Simulation summary

At the PBEsol level, In$_2$AlGaN$_3$P (Cm) shows a lowest optical phonon frequency at Γ (imaginary shown as negative) of 61.46 1/cm. According to PET-OMat-S (machine-learned potential), AgLiSn$_2$Br$_6$ (R3) has a lowest optical phonon frequency at Γ (imaginary shown as negative) of 29.42 1/cm.